Q: What does r2SCAN+rVV10 with HSE06 band edges give for a C-on-Mg substitution (CMg) in Mg$_3$CdTe$_4$ [P-43m] (chemically ordered alloy) (remark: spin-orbit coupling matters here, and is left out; the host's gap may be too narrow)?
A: The (2+/1+) charge transition level above the VBM is 0.52 eV, the (2+/1+) charge transition level below the CBM is 2.23 eV, the (1+/0) charge transition level above the VBM is 0.99 eV and the (1+/0) charge transition level below the CBM is 1.76 eV.

Task: estimate the r2SCAN result for Au at an interstitial site (Au$_\text{i}$) in alpha-Al$_2$O$_3$ [R-3c] (most favourable atomic arrangement for each defect charge) (remark: a doubtful state; not checked against measurements).
Answer: (1+/1−) charge transition level above the VBM 4.79 eV, shift per unit pressure of the (+1/-1) defect level measured from the valence band edge, E$_T$ − E$_V$ 7 meV/GPa and pressure derivative of the (+1/-1) level depth below the conduction-band minimum 42 meV/GPa